Sr$_2$N (11-20) surface in R-3m, thickness t = 7.6 Å
functional: r2SCAN+D3(BJ)
electron affinity: 1.95 eV

Al$_2$TeSe in R3m, freestanding sheet, N = 2 layers
functional: PBE+D3(BJ)
remark: doubtful
electron affinity: 3.97 eV

GeSi2N4 in P21/m, (010) surface, 5.9 Å film
functional: revPBE+D3
electron affinity: 4.32 eV

In$_3$Ga$_3$Se$_5$Te in Cm, freestanding sheet, N = 2 layers
functional: PBE+D3(BJ)
remark: doubtful
electron affinity: 4.12 eV